isolated Cu adatom on Ta(110) whose top layer contains Bi at a fraction of 1/4
functional: GGA-PBEsol
remark: the same calculation in r2SCAN+rVV10 missed its lab check on metal adatoms; the adatom is metastable, as it's lower once it enters or rearranges the surface; probably depends on the cell's size; the added element's arrangement is assumed
adatom binding energy relative to the free atom (negative = bound): -3.647 eV